Calculated properties

At the r2SCAN+rVV10 level, pyridine adsorbed on hydroxylated monoclinic ZrO2(001), with 7.5 bridging OH per nm² (adsorbed as the whole molecule, 0.93 per square nanometre) shows a min. d(N–Zr), adsorbate N to surface Zr of 2.46 angstrom.

At the r2SCAN+rVV10 level, tetrakis(dimethylamido)hafnium(IV) on the clean ZrN(100) surface (adsorbed as the whole molecule, 0.73 per square nanometre) shows a min. d(N–Zr), adsorbate N to surface Zr of 2.40 angstrom, a min. d(Hf–N), adsorbate Hf to surface N of 2.33 angstrom, a largest Hf-N bond length change, adsorbed minus free molecule of 0.180 angstrom, a largest C-N bond length change, adsorbed minus free molecule of 0.022 angstrom and a largest C-H bond length change, adsorbed minus free molecule of -0.013 angstrom.